DFT results

Task: estimate the r²SCAN+rVV10 result for a (111)-oriented AlPr3N surface (Pm-3m) (Pr3Al-terminated, with N beneath).
Answer: electron work function 3.3 eV

Task: estimate the DFT (r2SCAN) result for a (10-10)-oriented PdNiSi surface (P-62m) (Pd-terminated, with Si beneath).
Answer: electron work function 4.7 eV